Calculated properties

gaseous CuCl(NCMe), name: (acetonitrile)chlorocopper
functional: ωB97M-V//ωB97X-D3(BJ)
N 2p share of the extra electron's orbital in the rearranged anion: 53 %
C 2p share of the extra electron's orbital in the rearranged anion: 17 %
Cu 4s share of the extra electron's orbital in the rearranged anion: 13 %
C 2s share of the extra electron's orbital in the rearranged anion: 6 %
share of the extra electron's orbital in the rearranged anion that lies outside the free atoms' occupied shells: 5 %
root-mean-square radius of the extra electron's orbital in the rearranged anion: 1.8 Å